Simulation summary

compound	space group	system	theory	remark	result
CdGa2Se2Te2	C2, no. 5	neutral vacancy on the tellurium sublattice, 35-atom cell	LDA	-	calculated maximum gap around the Fermi energy 0.999 eV; calculated occupied-unoccupied gap 0.999 eV
PtTa2S4Se2	-	Cl substituting for Se in a sheet, 1 in 10	GGA-PBEsol	-	work function 5.12 eV
Nb3Te2	I4/mmm, no. 139	neutral vacancy on the niobium sublattice (9-fold site), 25-atom cell, Te-rich	vdW-DF3-opt1	doubtful: it includes the strain energy of another functional's geometry	defect formation energy 1.52 eV
CsLi2Sb(1 0 0) surface	Pmmn, no. 59	19.1 Å film	GGA-PBEsol	-	surface energy per unit area 0.47 J/m2
La3Sc3As2S	Cm, no. 8	-	BEEF-vdW	-	average volume per atom 25.9 Å^3/atom
Ag4Cu(1 0 0) surface	P4/nmm, no. 129	5.7 Å film	GGA-PBEsol	-	mean density of states in a window of roughly ±0.2 eV centred on EF 0.332 states/eV per atom
CsBiO2	C2/c, no. 15	neutral vacancy on the oxygen sublattice, 32-atom cell, from the pure elements	MACE-MPA-0 (machine-learned potential)	-	defect formation energy 3.06 eV
BaZnIn3	I4mm	-	r²SCAN+SOC	-	mean density of states in a window of roughly ±0.4 eV centred on EF 0.340 states/eV per atom
SrAu4Sb	F-43m, no. 216	-	r²SCAN	-	cell length a 8.046 angstrom
Mg4STe3	Pmn21	Sb substituting for S, 1 in 4	PBEsol+SOC	-	M_tot per cell 0.907 μ_B; largest on-site spin moment 0.210 μ_B; largest magnitude of the atomic orbital moment μL 0.071 μ_B
LuCoH3	Cmcm	(100) surface, 5.3 Å film	HSEsol	doubtful: this k-mesh is coarse for a metal	work function 2.68 eV
Ti2Pd3Ag	P4mm	Cd substituting for Ag, 1 in 4	GGA-PBEsol	-	substitution energy E_sub -0.17 eV
TaRh2Ga(1 1 0) surface	P4/mmm, no. 123	8.1 Å film	HSE03+SOC	-	calculated bandgap 0.00 eV
Mn2CoSn	F-43m, no. 216	iron incorporated on the tin sublattice, 12.5% Fe	HSE	doubtful: the run may have ended in a false, metastable or unconverged electronic or spin state	mean density of states in a window of roughly ±0.4 eV centred on EF 0.240 states/eV per atom; near-EF spin polarization -8.01 %; M_tot per cell 82 μ_B; largest on-site spin moment 4.406 μ_B
Hf6AlN	R-3, no. 148	-	r²SCAN	-	average volume per atom 19.0 Å^3/atom
Y3RhGa3Sn2	-	(10-10)-oriented slab, about 12 Å thick (on the ordered crystal's own axes), with Si for the outermost Sn	HSE12s	-	mean density of states in a window of roughly ±0.2 eV centred on EF 0.286 states/eV per atom
Ta2NbWIr	Fmm2, no. 42	-	HSE	-	average volume per atom 16.7 Å^3/atom
FeAl6	Cmcm	Ni substituting for Fe, 1 in 4	optB86b-vdW	-	mean density of states in a window of roughly ±0.4 eV centred on EF 0.392 states/eV per atom
Zr2CuSi4(0 0 1) surface	Cmcm, no. 63	9.2 Å film	HSE	-	calculated bandgap 0.00 eV
Sc4CPb2	I4/mmm, no. 139	-	GGA-PBEsol	doubtful: it relaxed to a cell whose proportions differ from the given one's by over 8%	average volume per atom 21.0 Å^3/atom
TaMo2Si6(1 1 0) surface	C2/m, no. 12	8.5 Å film	BEEF-vdW	doubtful: it includes the strain energy of another functional's geometry	surface energy per unit area 2.34 J/m2
Ta6V2Pd	Immm	-	vdW-DF2	-	mean density of states in a window of roughly ±0.4 eV centred on EF 1.001 states/eV per atom
CaOBr	C2/m, no. 12	nanosheet, 3 layers	LDA	-	electron affinity 5.16 eV
Ba3AuGa	Fmmm	neutral Ba vacancy (4-fold site), 30-atom cell	r²SCAN	-	average outward relaxation of the first-neighbor shell around the defect 0.107 angstrom; greatest distance moved by any host atom 0.751 angstrom
ZrCoSi(1 0 0) surface	P4/nmm, no. 129	16.7 Å film	r²SCAN	-	surface energy per unit area 2.44 J/m2
RbK2H2F(1 1 0) surface	I4/mmm, no. 139	8.4 Å film	PET-MAD-S 1.6+D3(BJ) (machine-learned potential)	-	surface energy per unit area 0.25 J/m2
Ba2CaB2S6	C2/m, no. 12	-	GGA-PBEsol	-	enthalpy of formation -1.42 eV/atom
Ga2AlN2As	P3m1, no. 156	silicon incorporated on the aluminum sublattice (3-fold site), 1 in 6	r²SCAN	-	mean density of states in a window of roughly ±0.4 eV centred on EF 0.151 states/eV per atom
LaAl2SnSi	Cmcm	-	r²SCAN	-	average volume per atom 22.2 Å^3/atom
La2Ir3RhSi4	P-4m2, no. 115	neutral iridium-on-rhodium antisite, 40-atom cell, from the pure elements	HSE	doubtful: it includes the strain energy of another functional's geometry	defect formation energy 0.16 eV
Zr3SiN(1 0 0) surface	Cmcm, no. 63	3.4 Å film	HSE	-	calculated bandgap 0.00 eV
PtNi5Al6(0 1 0) surface	Cmmm, no. 65	6.2 Å film	GGA-PBEsol	-	work function 4.77 eV